First-principles data

Calculations on AgInSb$_2$ [Pmm2] with WC yield a theoretical band gap of 0.00 eV.
Calculations on TeO$_2$ [Fdd2] (15 GPa) with DFT-PBEsol yield a theoretical band gap of 2.81 eV. Experiment gives TeO2 (amorphous) at ambient pressure an optical gap of 3.79 eV (bulk glass).
Calculations on Ge$_3$SiO$_8$ [Cmmm] with LAK yield a theoretical band gap of 3.09 eV.
With HISS+SOC, we obtain for Ca2SnTe3 [Immm] (-1% uniaxial strain along [010]) a theoretical band gap of 1.55 eV.